compound; symmetry; case; method; calculated energy gap [eV]
BeZnI2Br2; C2, no. 5; -; HSE06+D3; 4.78
half-Heusler ZrCoBi; -; +1% uniaxial strain along [110]; hybrid DFT (HSE06); 1.26
Rb2AgCl7; I4/mmm; -; GW (G0W0@HSE06); 2.81
ordered LuNiGe0.5Si0.5; P-6m2, no. 187; on the lattice of La2Ni2GeSi; DFT (PBEsol); 0.00